First-principles data

gas-phase negative ion formation via e⁻ + WOBr2 → WBr2 + O⁻ by PBE0-D3(BJ)//ωB97X-D3(BJ) (remark: not checked against measurements; a ground state's spin is unsure) → thermochemical reaction threshold ΔE(0 K) 6.12 eV
gas-phase negative ion formation via e⁻ + TeCl(NCO) → Te(NCO) + Cl⁻ by CCSD(T)//ωB97X-D3(BJ) (remark: not checked against measurements) → thermochemical reaction threshold ΔE(0 K) -0.99 eV
gas-phase dissociative electron attachment e⁻ + GeH3(SiMe3) → GeH2(SiMe3) + H⁻ by PBE0-D3(BJ)//ωB97X-D3(BJ) (remark: not checked against measurements) → thermochemical reaction threshold ΔE(0 K) 2.73 eV
gas-phase dissociative ionization e⁻ + BBr3(SMe2) → BBr2(SMe2)⁺ + Br + 2 e⁻ by ωB97M-V//ωB97X-D3(BJ) (remark: not checked against measurements) → thermochemical reaction threshold ΔE(0 K) 9.52 eV
gas-phase dissociative ionization e⁻ + SnH2Ph → SnH2 + Ph⁺ + 2 e⁻ by PBE0-D3(BJ)//ωB97X-D3(BJ) (remark: not checked against measurements) → thermochemical reaction threshold ΔE(0 K) 10.42 eV
gas-phase dissociative ionization e⁻ + FeCp(SiH3)(CO)2 → Fe(SiH3)(CO)2⁺ + Cp + 2 e⁻ by B2GP-PLYP-D3(BJ)//ωB97X-D3(BJ) (remark: not checked against measurements; the double hybrid and the other functionals disagree) → thermochemical reaction threshold ΔE(0 K) 12.92 eV
the gas-phase dissociative ionization e⁻ + AlCpH → AlH⁺ + Cp + 2 e⁻ by r2SCAN-D4//ωB97X-D3(BJ) (remark: not checked against measurements) → thermochemical reaction threshold ΔE(0 K) 10.40 eV
ionizing electron–AlCl(NH3) collision in the gas phase that yields the AlCl cation, a neutral NH3 fragment and 2 free electrons by CCSD(T)//ωB97X-D3(BJ) (remark: not checked against measurements) → thermochemical reaction threshold ΔE(0 K) 9.68 eV
the gas-phase dissociative ionization e⁻ + Pt(PMe3) → Pt + PMe3⁺ + 2 e⁻ by ωB97M-V//ωB97X-D3(BJ) (remark: not checked against measurements; unsure, as CCSD(T) disagrees; includes a large, rough spin-orbit shift; a ground state's spin is unsure) → thermochemical reaction threshold ΔE(0 K) 10.67 eV
gas-phase negative ion formation via e⁻ + NbFCl → NbCl + F⁻ by CCSD(T)//ωB97X-D3(BJ) (remark: not checked against measurements) → thermochemical reaction threshold ΔE(0 K) 3.23 eV
gas-phase dissociative electron attachment e⁻ + Ga(SiMe3)Cl2 → GaCl2 + SiMe3⁻ by ωB97M-V//ωB97X-D3(BJ) (remark: not checked against measurements) → thermochemical reaction threshold ΔE(0 K) 2.27 eV
gas-phase dissociative ionization e⁻ + nPrOH → C2H5 + CH2OH⁺ + 2 e⁻, parent molecule: 1-propanol by r2SCAN-D4//ωB97X-D3(BJ) → thermochemical reaction threshold ΔE(0 K) 10.97 eV
gas-phase dissociative ionization e⁻ + Zr(MeCp)2Me(OMe) → Zr(MeCp)Me(OMe)⁺ + MeCp + 2 e⁻ by B2GP-PLYP-D3(BJ)//ωB97X-D3(BJ) (remark: not checked against measurements) → thermochemical reaction threshold ΔE(0 K) 9.84 eV
gas-phase dissociative electron attachment e⁻ + AlMe2(dmae) → AlMe(dmae)⁻ + CH3, dmae: 2-dimethylaminoethoxo by B2GP-PLYP-D3(BJ)//ωB97X-D3(BJ) (remark: not checked against measurements) → thermochemical reaction threshold ΔE(0 K) 3.38 eV
reaction HfF2(OH)(g) + e⁻ → HfF2(g) + OH⁻(g) by B2GP-PLYP-D3(BJ)//ωB97X-D3(BJ) (remark: not checked against measurements; the spin-orbit correction may lower a closed shell slightly too much) → thermochemical reaction threshold ΔE(0 K) 3.83 eV
gas-phase dissociative ionization e⁻ + CH2NHMe → NHMe + CH2⁺ + 2 e⁻, parent molecule: methylaminomethyl radical by B2GP-PLYP-D3(BJ)//ωB97X-D3(BJ) (remark: not checked against measurements) → thermochemical reaction threshold ΔE(0 K) 14.45 eV
the gas-phase dissociative electron attachment e⁻ + Mo(iPrCp)2H → Mo(iPrCp)H⁻ + iPrCp by ωB97M-V//ωB97X-D3(BJ) (remark: not checked against measurements; a ground state's spin is unsure) → thermochemical reaction threshold ΔE(0 K) 4.19 eV
gas-phase reaction e + C2H3F → C2H3 + F⁺ + 2e, parent molecule: fluoroethylene by ωB97M-V//ωB97X-D3(BJ) → thermochemical reaction threshold ΔE(0 K) 22.79 eV
gas-phase dissociative ionization e⁻ + AlMe2(OSiH3) → AlMe(OSiH3) + CH3⁺ + 2 e⁻ by CCSD(T)//ωB97X-D3(BJ) (remark: not checked against measurements) → thermochemical reaction threshold ΔE(0 K) 13.34 eV
gas-phase negative ion formation via e⁻ + RuO2Cl2 → RuOCl2 + O⁻ by ωB97M-V//ωB97X-D3(BJ) (remark: not checked against measurements; unsure, as CCSD(T) disagrees; a ground state's spin is unsure) → thermochemical reaction threshold ΔE(0 K) 1.91 eV
gas-phase CO⁺ formation via e⁻ + CoI(CO) → CoI + CO⁺ + 2e⁻ by B2GP-PLYP-D3(BJ)//ωB97X-D3(BJ) (remark: not checked against measurements) → thermochemical reaction threshold ΔE(0 K) 15.93 eV
gas-phase dissociative ionization e⁻ + nHexNH2 → CH3CH2CH2CH2CH2CH2NH + H⁺ + 2 e⁻, parent molecule: hexylamine by PBE0-D3(BJ)//ωB97X-D3(BJ) → thermochemical reaction threshold ΔE(0 K) 17.71 eV
ion-pair process e⁻ + MnI(CO)3 → [MnI(CO)2]⁻ + [CO]⁺ + e⁻ (gas phase) by PBE0-D3(BJ)//ωB97X-D3(BJ) (remark: not checked against measurements; the double hybrid and the other functionals disagree; a ground state's spin is unsure) → thermochemical reaction threshold ΔE(0 K) 12.82 eV
the gas-phase ion-pair formation e⁻ + SiCpH3 → SiCpH2⁺ + H⁻ + e⁻ by B2GP-PLYP-D3(BJ)//ωB97X-D3(BJ) (remark: not checked against measurements) → thermochemical reaction threshold ΔE(0 K) 9.37 eV